Q: What does r²SCAN0 give for Y3Sc2Al3O12 garnet?
A: The computed band gap is 7.27 eV.
When it is measured, the band gap is 6.0 eV (garnet, 298 K).